Simulation summary

At the r²SCAN level, the magnesium–vacancy complex (Mg_B–Vac_N) in hexagonal BN (at the measured lattice, charge 0, atom: N with 2 B at 1.37 to 1.40 Å and 1 Mg at 1.90 Å, 1.9 Å from the defect) (remark: the vacancy's electrons may be shared out unevenly) shows a net Bader charge on N in the ground state of -2.20 e and a change in N Bader charge relative to the perfect crystal of 0.02 e.
According to r²SCAN, the beryllium–carbon complex (Be_Al–C_N) in wurtzite AlN (No. 186) (in the q = 0 charge state) has a mean Bader charge per atom for 3 N atoms lying 2.2 Å from the defect center of -2.39 e, a mean Bader charge per atom for 3 Al atoms lying 2.5 Å from the defect center of 2.37 e, a net Bader charge of one nitrogen atom located 3.3 Å from the centre of the defect of -2.40 e, a mean Bader charge per atom for 3 Al atoms lying 3.8 Å from the defect center of 2.40 e, a net Bader charge of one nitrogen atom located 3.9 Å from the centre of the defect of -2.40 e and a mean Bader charge per atom for 3 N atoms lying 4.0 Å from the defect center of -2.35 e.